Calculated properties

When ilmenite-type MgO3Si is calculated with RPBE, the lattice constant a is 4.818 angstrom and the cell length c is 13.869 angstrom. As measured, it has a = 4.735, c = 13.576 Å (akimotoite (ilmenite type), 298 K, after decompression from high-pressure run). When rock-salt CsF in Fm-3m (on the r2SCAN structure) is calculated with DFT-HSE06 (remark: on the structure from r²SCAN, of the electrons alone, at long wavelengths), the index of refraction is 1.49 and the birefringence δ is 0.000. When it is measured, the refractive index is 1.478 (cubic, at 589 nm, 298 K).